DFT results

## hexafluoroacetylacetone (enol) adsorbed on α-cristobalite SiO2(101) with 4.9 single silanols per nm², coverage 0.61 per nm², intact
r2SCAN+rVV10 results
shortest H···O hydrogen-bond distance (surface O-H donor): 2.00 Å